Computed values

[rVV10] ordered MoSe0.5Te1.5 in P3m1, no. 156: atomic volume = 25.2 Å³/atom